crystal & space group & functional & result \\
\hline
LaInBr4 & R-3m & r2SCAN+rVV10 & first-neighbor distance r(La–Br) 2.92 Å; first-neighbor distance r(In–Br) 3.33 Å \\
Bi1 C1 Sc3 & Pm-3m, no. 221 & r2SCAN & Vzz(Sc) -11.7 ×10²¹ V/m²; scandium electric field gradient (EFG) asymmetry parameter 0.00; Sc quadrupolar coupling constant CQ (absolute value) 62.2 MHz; highest Sc NQR frequency 13.3 MHz; Vzz(C) 0.00 ×10²¹ V/m²; Vzz(Bi) 0.00 ×10²¹ V/m² \\
Ca1 Cl9 Cs3 Pb2 & P-3m1, no. 164 & r2SCAN shifted to the HSE06 gap + SOC & direct absorption onset at α = 1 μm⁻¹ 3.25 eV; calculated excess of the optical onset over the energy gap 0.02 eV; direct absorption onset at α = 10 μm⁻¹ 4.00 eV; direct absorption coefficient at 589 nm 0.00 per μm; η_max of an ideal 0.5 μm thick solar cell (direct transitions only) 2.5 % \\
Al4 Ir2 Mn1 & R-3m, no. 166 & r2SCAN & magnetization 0.37 T; DOS spin polarization at EF -29 % \\